[DFT (PBEsol)] tetragonal CaLaAsTe (space group P4/mmm): mass density = 5.30 g/cm^3, energy above the convex hull of competing phases = 74 meV/atom, density of states at the Fermi energy = 0.02 per eV per atom
[r2SCAN+rVV10] monoclinic magnesium mercury tin selenide (Mg₃HgSn₂Se₈) (space group C2/m): mass density = 5.63 g/cm^3, energy above the convex hull of competing phases = 44 meV/atom, cohesive energy (E_coh) = 3.29 eV per atom
[r2SCAN meta-GGA] PaSbO4 (space group Pna21): mass density = 6.94 g/cm^3, energy above the convex hull of competing phases = 33 meV/atom, cohesive energy (E_coh) = 6.18 eV per atom
[r2SCAN meta-GGA] trigonal CsLa₃Hf₄Sb₂Te₂O₂₄ (space group P3̄): mass density = 6.39 g/cm^3, energy above the convex hull of competing phases = 55 meV/atom, cohesive energy (E_coh) = 5.92 eV per atom